Formula & Space group & System & Method & Remark & Electron effective mass m* [m_0] & experiment \\
\hline
H$_4$MnO$_2$Br$_2$ & C2/m, No. 12 & [010] axis strained uniaxially by +1% & PBEsol & not the ground state; doubtful & 1.94 & - \\
SrAs$_2$O$_6$ & P$\bar{3}$1m, No. 162 & - & MS2 & - & 0.44 & - \\
SnGeSe$_2$ & Pmn2$_1$, No. 31 & - & PBE & doubtful & 0.22 & - \\
AlBNAs & P$\bar{6}$m2, No. 187 & ε$_{biax}$ = +1% in the (0001) plane & PBE+D3 & - & 0.25 & - \\
Cs$_2$NaAuCl$_6$ (cesium sodium gold chloride) & I4/mmm, No. 139 & - & PBE & - & 1.80 & - \\
Ba$_2$Sb$_2$O$_5$ & P2$_1$/c, No. 14 & (001)-plane biaxial strain: +2%, cell clamped out of plane & r2SCAN & - & 0.56 & - \\
cubic ZrO$_2$ & Fm$\bar{3}$m, No. 225 & - & PBEsol & - & 0.78 & - \\
SnSi5C6 & Cm & -3.6% biaxial strain in the (001) plane & GFN1-xTB (tight binding) & doubtful & 0.65 & - \\
ScTaO$_4$ (scandium tantalum oxide) & P2$_1$/c, No. 14 & ε$_{biax}$ = -3.6% in the (001) plane & optB88-vdW & doubtful & 1.73 & - \\
perovskite BaSnO$_3$ & - & [001] axis strained uniaxially by -0.5% & PBE & - & 0.12 & BaSnO3 (cubic perovskite, Pm-3m): electron mass = 0.19 m_e (film, 1.6e+19 carriers per cm³, at or below this carrier density) \\
Li$_2$TaNbO$_6$ (lithium tantalum niobium oxide) & R$\bar{3}$, No. 148 & [0001] axis strained uniaxially by -1.2% & rSCAN & - & 0.65 & - \\
NaOH & Pbcm & +0.75% biaxial strain in the (010) plane & PBEsol & - & 0.43 & - \\